Simulation summary

| Compound | Symmetry | System | Functional | m$_{h}$* (harmonic average over directions) [m_0] |
|---|---|---|---|---|
| YGaInN3 | P3m1 | on the lattice of YScInN3 | r2SCAN+rVV10 | 0.668 |